Simulation summary

Formula, Symmetry, System, Method, Remark, Result
the gas-phase dissociation SeH(NiPr2)⁺ → Se(NiPr2) + H⁺, -, -, ωB97M-V//ωB97X-D3(BJ), not checked against measurements; the ion is at best metastable, dissociation energy at 0 K 8.80 eV
perovskite-type BaTiO3 with 2 In on the Ti sublattice and 1 vacancy on the O sublattice per 8 formula units, -, "stress-free P1 cell, most stable ordering found, pseudocubic frame with a ≤ b ≤ c", DFT-PBEsol, not checked against measurements, lattice constant a 4.046 Å; lattice constant b 4.046 Å; lattice constant c 4.064 Å; volume per formula unit 66.53 Å³; mean bond angle at the anions that join octahedra 171.6 degrees; largest deviation of a cell angle from 90° 0.2 degrees
trigonal CTa2, "P-3m1, No. 164", interstitial Pt diffusion, DFT-r2SCAN, not checked against measurements; a lower path may be missing, migration barrier (within the (001) plane) 3.75 eV; upper bound on the migration barrier (in all three dimensions) 3.86 eV; solution energy at the highest saddle (against bulk Pt) 9.10 eV
formation of cyclo[CH2CH2CH2CH2CH2CH]* and H* from cyclo[CH2CH2CH2CH2CH2CH2]* on the Pt(111) facet, -, -, harmonic transition-state theory on rev-vdW-DF2, this method missed its lab check on barriers, "log10 of the forward rate constant in s⁻¹ (200 °C) 6.6; log10 of the forward rate constant in s⁻¹ (300 °C) 7.7; log10 of the forward rate constant in s⁻¹ (400 °C) 8.5; log10 of the backward rate constant in s⁻¹ (300 °C, per site at unit coverages) 6.4; log10 of the reaction probability per collision from the gas (300 °C) -1.1"
cubic Al, "Fm-3m, No. 225", "tin atoms randomly occupying aluminum lattice sites, N_defects/N_sites = 12.0/100", DFT-PBEsol, -, shortest distance from Sn to the nearest Sn 3.00 Å; shortest distance from Sn to the nearest Al 2.85 Å; shortest distance from Al to the nearest Al 2.71 Å
monoclinic HfO2, -, "Se-on-O substitution, charge +3, spin 1/2, on the O site with 3 Hf at a mean 2.08 Å, about C1 symmetry, nucleus: O with 4 Hf at 2.11 to 2.27 Å, 2.89 Å from the atom with the most spin", DD-PBE0 on HSE06 geometries, this charge is never the stable one, isotropic ¹⁷O hyperfine coupling a -7.98 MHz; axial ¹⁷O hyperfine coupling b (A∥ = a + 2b) -3.08 MHz; quadrupole coupling eQVzz/h of ¹⁷O -0.99 MHz; net spin on the atom (in its Voronoi cell) 0.020 electrons
wurtzite GaN, P63mc, "Re on Ga's site, charge +2, spin 1, about C3v symmetry, nucleus: N with 4 Ga at 1.93 to 1.96 Å, 3.77 Å from the atom with the most spin, mean of 6 alike", DFT-HSE06, -, isotropic ¹⁴N hyperfine coupling a 0.72 MHz; axial ¹⁴N hyperfine coupling b (A∥ = a + 2b) 0.14 MHz; net spin on the atom (in its Voronoi cell) 0.005 electrons; net p spin on the atom (in its PAW sphere) 0.003 electrons
protolytic elimination of CH4 from In(CH3)3 + H2O2 to form In(CH3)2(OOH) in the gas phase, -, -, CCSD(T)//ωB97X-D3(BJ), -, reaction enthalpy at 298 K -83.1 kJ/mol